Calculated properties

According to AM05, trigonal ordered ZnS0.5Se0.5 (P3m1, No. 156) (under biaxial strain of +3% in the (0001) plane) has a direction-averaged hole mass mh (harmonic mean) of 0.343 m_e. At the GGA-PBEsol level, rhombohedral AlGaO6Sc2 (R3, No. 146) (+1.5% shear deformation between [0001] and [1-100]) (remark: doubtful) shows a direction-averaged hole mass mh (harmonic mean) of 1.546 m_e. At the GGA-PBE level, monoclinic GeN8Si4Sn (Pm, No. 6) (under biaxial strain of -3% in the (001) plane, other dimensions fixed) (remark: doubtful) shows a direction-averaged hole mass mh (harmonic mean) of 1.691 m_e and an elastic strain energy of 28.22 meV/atom. At the WC level, cubic CaSnO3 (calcium metastannate) (Pm-3m, No. 221) (with the lattice vectors of CaTiO3) (remark: doubtful) shows a direction-averaged hole mass mh (harmonic mean) of 0.931 m_e.